Computed values

| formula | symmetry | system | method | remark | result |
|---|---|---|---|---|---|
| amorphous Ta2O5 with 4.7 OH per nm² | - | MoO2Cl2 adsorbed on a full inhibitor layer of bis(dimethylamino)dimethylsilane (bound by SiMe2(NMe2)2 + H* → SiC4H12N* + C2H7N; 3.1 per nm²), less one molecule per cell,, 1.27 nm² cell | HSE06-D3(BJ)//r2SCAN+rVV10 | not checked against measurements; a better pose may have been missed; one patch of a glass that a learned potential made; the slab has a lower form | molecular E_ads, negative for exothermic adsorption -0.57 eV |
| dissociative attachment process e + ZrF₄(NH₃) → F⁻ + ZrF₃(NH₃) in the gas phase | - | - | r2SCAN-D4//ωB97X-D3(BJ) | not checked against measurements | thermochemical onset at 0 K 3.46 eV |
| the reaction Mo(N(CH3)2)4* → Mo(N(CH3)2)3* + N(CH3)2* on Si-terminated tetragonal MoSi2(112) precovered with 3.6 N(CH3)2 per nm² | - | 1.65 nm² cell | r2SCAN+rVV10//rev-vdW-DF2 | the same calculation in rev-vdW-DF2 missed its lab check on clean surfaces' barriers; the clean surface's value is doubtful; DFT didn't follow the whole path; it binds differently on the clean surface | change in transition-state energy from the clean surface, with both energies relative to the gas 2.44 eV |
| monoclinic hafnium oxide | - | point defect Zr_Hf, charge -1, spin 1/2, about C1 symmetry, nucleus: Hf with 7 O at 2.07 to 2.25 Å, 3.32 Å from the atom with the most spin | DD-PBE0 on HSE06 geometries | - | integrated spin magnetization in the atom's Voronoi volume 0.083 electrons |
| gas-phase dissociative ionization e⁻ + InMe2(OMe) → InMe(OMe)⁺ + CH3 + 2 e⁻ | - | - | B2GP-PLYP-D3(BJ)//ωB97X-D3(BJ) | not checked against measurements | thermochemical onset at 0 K 9.09 eV |
| CH₂CHCH₂(ads) on PtSi(011) (b < a < c setting) with outermost Si layer | - | - | rev-vdW-DF2 | this method missed its lab check | formation energy referenced to gas-phase CH₄ and H₂ 1.71 eV |
| decomposition of surface-bound AlH(CH₃)₂F to surface-bound AlH(CH₃)F and CH₃ on aluminum-terminated Al₃Ta(110) | - | - | RPBE//rev-vdW-DF2 | this method puts whole depositions too far uphill | energy of reaction with all species adsorbed separately -0.03 eV |
| gas-phase dissociation dmp⁺ (rearranged) → (CH3)2NCH2CH2CH⁺ (rearranged) + H | - | parent molecule: 3-dimethylaminopropyl radical | ωB97M-V//ωB97X-D3(BJ) | not checked against measurements | D(0 K) 4.13 eV |
| bare (010) surface of NiSi (space group Pnma, b < a and b < c) | - | C atom (bonded to 2 H, C and Ga, and to Ni of the surface) of intact adsorbed GaEt3, at a coverage of 0.89/nm² | RPBE ΔSCF on r2SCAN+rVV10 geometries | its lab check passed, but had no case like this; the thin slab distorts; the surface is metastable, as it has a lower form; partly dissociated, with a bond stretched by over 18%; at best metastable, as a reacted form is lower | binding energy Eb of the carbon 1s level with respect to the Fermi energy after calibration to one experimental line 283.52 eV |
| Hf₀.₅Zr₀.₅O₂:Zn (Pca2₁, 3.12% cation-site substitution, 1.56% of O sites vacant for charge balance) | - | mechanically free, single Zr₁₆Hf₁₅ZnO₆₃ SQS, monodomain, long axis as 1, polarization as 3, sign of P taken from the fluorite reference | r2SCAN meta-GGA | not checked against measurements | piezoelectric strain coefficient d33 -1.3 pm/V; piezoelectric strain coefficient d31 -3.8 pm/V; piezoelectric strain coefficient d32 -2.6 pm/V; piezoelectric strain coefficient d15 -3.3 pm/V; piezoelectric strain coefficient d24 7.8 pm/V; d33,f piezo coefficient of a clamped thin film (c-axis direction) -3.17 pm/V |
| amorphous SiO₂ surface with an OH density of 4.1 nm⁻² | - | aniline adsorbed, 1.45 nm² surface unit cell | ωB97M-V//r2SCAN+rVV10 | not checked against measurements; one patch of a glass that a learned potential made; the slab has a lower form | molecular E_ads, negative for exothermic adsorption -1.17 eV |
| gaseous NbCp(CO)3 | - | - | PBE0-D3(BJ)//ωB97X-D3(BJ) | - | triplet energy relative to the singlet state 12.1 kJ mol⁻¹ |
| gaseous MoO(Me-amd)2⁻ | - | doublet, anion of: bis(N,N'-dimethylacetamidinato)oxomolybdenum | ωB97X-D3(BJ) | the ion is at best metastable | E_ZPE 7.191 eV |
| HfCp2Me2 adsorbed on Ru(0001), with a quarter layer of O in hcp hollows (2×2) | - | coverage 0.99 per nm², reacted: split into HfC11H13 (on O) and CH3 (on Ru), 1 Hf-C bond opened | vdW-DF2 | not checked against measurements; other products may be lower | reactive adsorption energy from the gas (negative if exothermic) -1.80 eV |
| Zn in place of one Al atom in the top plane of the Al-terminated Al3Ti(110) surface | - | - | rev-vdW-DF2 | - | height h of Zn above the top atoms of the bare surface -0.01 Å; shift of Zn from its lattice site 0.01 Å; d_min(Zn–Al) 2.63 Å; d_min(Zn–Ti) 2.86 Å; Bader net atomic charge Q(Zn) -0.62 e; maximum displacement of the host atoms 0.04 Å |
| AlIr | #221 | free-standing wire, 0.83 nm across and running along [100],, 12 atoms per unit cell, composition Al₆Ir₆, T = 300 K, transport along the wire axis | PBEsol + non-self-consistent spin-orbit coupling on rescaled r2SCAN geometries | not checked against measurements | conductance in the ballistic limit 6.00 G₀; ballistic electrical conductance divided by cross-section area 0.866 ×10¹⁵ S/m²; bulk-normalized ballistic conductance per area 2.66; (σ/τ)/(σ/τ)_bulk at equal constant τ 2.13 |
| dissociative attachment process e + C₂F₅CH₂OH → H⁻ + CF₃CF₂CH₂O in the gas phase | - | parent molecule: 2,2,3,3,3-pentafluoro-1-propanol | r2SCAN-D4//ωB97X-D3(BJ) | not checked against measurements | thermochemical onset at 0 K 3.59 eV |
| Br₂/α-Al₂O₃(0001) (clean surface) | - | adsorbed as the whole molecule, 0.73 per square nanometre | r2SCAN+rVV10 | - | deformation energy of the substrate 0.17 eV; energy cost of distorting the adsorbate from its free geometry to its adsorbed geometry 0.04 eV; ΔE_int of the deformed adsorbate and slab -0.98 eV; nonlocal dispersion component of E_ads -0.19 eV; ΔZPE_ads 0.02 eV; ω_max of the adsorbate (harmonic) 310 cm-1 |
| amorphous In-Ga oxide (In:Ga = 3:1) | - | O atom (of a hydroxyl; neighbours Ga at 1.92 Å (which has 5 O), In at 2.14 Å (6 O), In at 2.25 Å (6 O); H at 1.021 Å; 1.02 Å from the defect) at interstitial H (charge +1; as a hydroxyl; nearest metals Ga at 2.4 Å, In at 2.5 Å, Ga at 2.5 Å, In at 2.5 Å and In at 2.6 Å) | r2SCAN with half a core hole | such values missed their lab check; a learned potential made the glass; the structure isn't a minimum in HSE06 | defect-induced shift of the same atom's O K-edge onset 2.05 eV; shift in the center of gravity of the O K-edge absorption relative to the same atom without the defect 1.31 eV |
| O-deficient site (V_O) with added F close to the a-HfO₂/a-In₂O₃ interface | - | depth in a-In₂O₃ = 2.4 Å, relative to interface 1 | r2SCAN meta-GGA | one site in one model; a lower structure may be missing; not checked against measurements | E_bind (> 0 if bound) relative to interstitial F 5.8 Å into amorphous In₂O₃, EF at VBM (a-In₂O₃) 0.33 eV; E_bind (> 0 if bound) relative to interstitial F 5.8 Å into amorphous In₂O₃, EF at mid-gap (a-In₂O₃) 1.27 eV; F binding energy relative to interstitial F 5.8 Å into a-In₂O₃, positive if bound, EF at the CBM of a-In₂O₃ 1.27 eV |
| gas-phase reaction Nb(NtBu)(OH)3 → Nb(NtBu)(OH)2 + OH | - | - | PBE0-D3(BJ) | not checked against measurements | DH_298 (bond dissociation enthalpy) 482.8 kJ mol⁻¹; reaction entropy at 298 K and 1 bar 181 J/(mol K) |
| the gas-phase reaction NbCl4(NHtBu) → NbCl4 + NHtBu | - | - | PBE0-D3(BJ) | - | Nb-N bond length to the leaving ligand in the reactant 1.893 Å; total Wiberg-Mayer bond order to the leaving ligand 1.29; compliance-based force constant of the bond that breaks 397 N/m; Bader fragment charge of the leaving ligand before dissociation -0.26 e; De to unrelaxed fragments 400 kJ mol⁻¹ |
| bare tetragonal W2N(001), of the β-Mo2N type | - | reaction SiMe3(NMe2) → SiMe3* + NMe2* (SiMe3(NMe2) = (dimethylamino)trimethylsilane), 1.46 nm² cell, gas at 10 Pa | transition-state theory on optB88-vdW//r2SCAN+rVV10 | r2SCAN+rVV10 missed its lab check on sticking probabilities; a lower path may exist; a structure isn't fully relaxed; its electronic state is in doubt; the slab has a lower form; with estimated vibrations | base-10 logarithm of the unimolecular rate constant from the adsorbed state in s⁻¹ at 250 °C 3.5 |
| bare Mo(110) vs. a-HfO₂ (6.7 OH/nm²) | - | initial uptake of MoCl5 after the inhibitor pyridine (100 Pa; a full layer wherever it stays), gas-phase precursor at a pressure of 10 Pa | transition-state theory on r2SCAN+rVV10 (no better than guessing on published processes) | this method missed its lab check on sticking probabilities; first steps on ideal surfaces, not a film's selectivity; one patch of a glass that a learned potential made; the limits are for a further step that takes 1 s or no time; this approach missed its lab check on selectivity; uptake on HfO2 may be too high; uptake on Mo(110) may be too high | lower limit of log_10[R_uptake(Mo(110))/R_uptake(HfO₂)] at 550 °C -4.7; upper bound of log_10(r_Mo(110)/r_HfO₂), r = uptake rate, at 550 °C 0.0 |